formula & symmetry & system & functional & quadrupole coupling eQVzz/h of ⁶⁹Ga [MHz] & net spin on the atom (in its Voronoi cell) [electrons] \\
\hline
wurtzite GaN & P63mc & B on Ga's site next to Li on Ga's site, charge -1, spin 1/2, about C1 symmetry, nucleus: Ga with 4 N at 1.92 to 2.02 Å, 2.02 Å from the atom with the most spin & r2SCAN on HSE06 geometries & 18.7 & -0.007 \\
beta-Ga2O3 & #12 & Li–Zn complex (Li_{Ga}–Zn_{Ga}), charge 0, spin 1/2, on the Ga site with 4 O at a mean 1.84 Å and the Ga site with 4 O at a mean 1.84 Å, about C1 symmetry, nucleus: Ga with 4 O at 1.83 to 1.86 Å, 3.2 Å from the atom with the most spin & PBEsol on HSE06 geometries & -14.6 & -0.001 \\